First-principles data

formula & space group & method & Y 4d orbital occupancy per atom & mean energy of the filled yttrium 4d states measured from the Fermi level [eV] & Ni 3d orbital occupancy per atom & mean energy of the filled nickel 3d states measured from the Fermi level [eV] \\
\hline
Ca3Y3Ni4 & Amm2 & r²SCAN & 2.2 & -1.82 & 9.0 & -1.68 \\